Task: estimate the r2SCAN result for Ru at the In position (Ru_In) in ordered In0.5Al0.5P (P-4m2).
Answer: distance from the Ru atom to its nearest neighbour, P (charge +1) 2.30 Å, displacement of the Ru atom from the lattice site (charge +1) 0.02 Å, distance from the Ru atom to its nearest neighbour, P (charge 0) 2.31 Å and displacement of the Ru atom from the lattice site (charge 0) 0.01 Å